HISS predicts that a H–Ti defect pair (H_i–Ti_Hf) in monoclinic HfO2 (P2_1/c) (total spin moment of 1 μB in the -2 charge state and 2 μB in the -3 charge state) (remark: the pair isn't bound at some charges; such barriers missed their lab check, and real ones can be far lower) has a ΔE_b for electron capture, q = -2 (classical, from potential energy curves along the configuration coordinate) of 0.08 eV and a Marcus barrier for electron capture in charge state -2 of 0.08 eV.
DD-r²SCAN predicts that a vacancy–N defect pair (v_As–N_As) in zinc-blende GaAs (F-43m) (net spin moment: 1 μB for charge 0, 0 μB for charge -1, metastable defect configuration for charge 0) (remark: one charge is never the lowest (negative U); one vibration describes it poorly; such barriers missed their lab check, and real ones can be far lower) has a ΔE_b for electron capture, q = 0 (classical, from potential energy curves along the configuration coordinate) of 0.01 eV.